Computed values

Compound & Symmetry & Case & Theory & Calculated largest E_g near the Fermi energy [eV] & Calculated E_gap (HOMO-LUMO) [eV] \\
\hline
ordered In0.4Ga0.4Al0.2P & Cm & neutral copper at an interstitial site, 30 atoms/cell & r²SCAN & 1.474 & 0.000 \\